{"compound": "N at the Σ5 (310)[001] symmetric tilt grain boundary in bcc W", "system": "interstitial, 6.3 solute atoms per nm²", "method": "r2SCAN", "remark": "the solute changed the boundary's structure", "minimum N-W distance [Å]": 1.97, "Q_Bader of solute N [e]": -1.54, "Δδ_n (normal expansion, relative to clean GB) [Å]": 0.27}